Computed values

PBEsol gives GaAlNAs (space group Pmn2_1) a density of states within about 0.4 eV of the Fermi energy of 0.074 states/eV per atom. MEAM (force field) gives the (001) surface of Cr3Co (space group Cmcm) (8.0 Å film) a surface energy σ of 1.92 J m-2. HISS gives Ge substituting for Co in a sheet of CoAlCl6 (1 in 4) (remark: doubtful: the run may have ended in a false, metastable or unconverged electronic or spin state) an IP of 8.11 eV. r2SCAN+SOC predicts that ordered Rb0.5K0.5CdAs (space group P-3m1) (remark: doubtful: it includes the strain energy of another functional's geometry) has a formation energy from the elements of -0.53 eV atom⁻¹.